Simulation summary

1. IrB (iridium monoboride) [F-43m]: HSEsol electronic permittivity 42.25, lowest optical vibration at Γ 639 cm⁻¹, highest vibration at Γ, with the longitudinal shift 679 cm⁻¹
2. As2Li2Th [P-3m1]: DFT (r2SCAN) electronic permittivity 9.72, lowest optical vibration at Γ 121 cm⁻¹, highest vibration at Γ, with the longitudinal shift 385 cm⁻¹
3. ordered ZnTe0.5S0.5 [I-42d]: r2SCANh electronic permittivity 6.41, lowest optical vibration at Γ 71 cm⁻¹, highest vibration at Γ, with the longitudinal shift 321 cm⁻¹
4. O8SnTi3 [Immm]: B3LYP electronic permittivity 5.58, lowest optical vibration at Γ -111 cm⁻¹, highest vibration at Γ, with the longitudinal shift 794 cm⁻¹
5. AgVO3 [Pm]: r2SCAN+U electronic permittivity 5.65, lowest optical vibration 59 cm⁻¹, highest vibration at Γ, with the longitudinal shift 922 cm⁻¹, largest principal refractive index 2.45, largest principal Born charge of V 6.40 e
6. AgLiO3Ti [C2/c]: hybrid DFT (HSE06) electronic permittivity 5.46, lowest optical vibration at Γ -236 cm⁻¹, highest vibration at Γ, with the longitudinal shift 704 cm⁻¹
7. As2MgSr2 [Cmc2_1]: HSEsol electronic permittivity 7.39, lowest optical vibration at Γ 79 cm⁻¹, highest vibration at Γ, with the longitudinal shift 311 cm⁻¹
8. Al3Ga2Lu3O12 garnet: r2SCANh electronic permittivity 3.48, lowest optical vibration at Γ 84 cm⁻¹, highest vibration at Γ, with the longitudinal shift 868 cm⁻¹
9. Cr2GeO11Ti3 [P-1]: HSE06, on the structure from r2SCAN+U electronic permittivity 5.20
10. K2Mg3Te4 [C222]: DFT (r2SCAN) electronic permittivity 4.60
11. WO3 (tungstia) [R3]: r2SCAN+U electronic permittivity 4.33, lowest optical vibration 42 cm⁻¹, highest vibration at Γ, with the longitudinal shift 1004 cm⁻¹, largest principal refractive index 2.09, largest principal Born charge of W 12.47 e [experiment: WO3 (P21/c): electronic permittivity 5 (300 K)]
12. RuSi (ruthenium monosilicide) [F-43m]: HSEsol electronic permittivity 40.40, lowest optical vibration at Γ 420 cm⁻¹, highest vibration at Γ, with the longitudinal shift 458 cm⁻¹
13. S5Sb3Tl [P2_1/c]: DFT (r2SCAN) electronic permittivity 9.98
14. CaMgMn2O4 [Cmmm]: HSE06, on the structure from r2SCAN electronic permittivity 3.95
15. Al3AuLi2Pd2Ti3 [Imm2]: B3LYP electronic permittivity 22.36, lowest optical vibration at Γ 94 cm⁻¹, highest vibration at Γ, with the longitudinal shift 433 cm⁻¹
16. t-hafnium(IV) oxide: DFT (PBEsol) electronic permittivity 5.18, lowest optical vibration at Γ 77 cm⁻¹, highest vibration at Γ, with the longitudinal shift 702 cm⁻¹, mean frequency of the polar vibrations 81 cm⁻¹ [experiment: HfO2 (phase not stated): electronic permittivity 4 (from refractive index squared)]
17. BiGaO3 [Pmc2_1]: DFT (r2SCAN) electronic permittivity 5.15, lowest optical vibration at Γ 41 cm⁻¹, highest vibration at Γ, with the longitudinal shift 718 cm⁻¹, mean frequency of the polar vibrations 76 cm⁻¹
18. HfP2O7 (hafnium diphosphate) [P-1]: DFT (r2SCAN) electronic permittivity 2.74, lowest optical vibration at Γ 48 cm⁻¹, highest vibration at Γ, with the longitudinal shift 1291 cm⁻¹
19. Bi2Pb3Te6 [P3_112]: DFT (r2SCAN) electronic permittivity 26.51
20. GeHfS4 [Pnma]: HSEsol electronic permittivity 5.10, lowest optical vibration at Γ 22 cm⁻¹, highest vibration at Γ, with the longitudinal shift 458 cm⁻¹
21. Mg2N3Ta [Cmc2_1]: DFT (r2SCAN) electronic permittivity 4.89, lowest optical vibration at Γ 136 cm⁻¹, highest vibration at Γ, with the longitudinal shift 871 cm⁻¹, mean frequency of the polar vibrations 450 cm⁻¹
22. BeF4LiNa [I-4]: DFT (r2SCAN) electronic permittivity 1.80, lowest optical vibration 145 cm⁻¹, highest vibration at Γ, with the longitudinal shift 910 cm⁻¹, polar coupling factor 1/ε∞ − 1/ε0 0.373
23. orthorhombic Ba2SiO4 [Pnma]: DFT (r2SCAN) electronic permittivity 3.35, lowest optical vibration at Γ 48 cm⁻¹, highest vibration at Γ, with the longitudinal shift 979 cm⁻¹, mean frequency of the polar vibrations 114 cm⁻¹
24. perovskite gadolinium scandium oxide: HSE06, on the structure from r2SCAN electronic permittivity 4.20